r²SCAN run on c-Zr3N4 (I-43d), Pt substituting for Zr, 1 in 12 finished: unit-cell parameter a = 6.826 Å, relative change in volume per atom = 2.104 %